| Crystal | Symmetry | System | Functional | Remark | Result |
|---|---|---|---|---|---|
| VSnPtSe6 | Cm | sheet, 2 layers | HSEsol | doubtful: this k-mesh is coarse for a metal | vacuum work function 5.96 eV |
| NiPt3Ta | #15 | (001)-oriented surface, 8.9 Å thin film | PBEsol | - | surface energy per unit area 2.25 J m⁻² |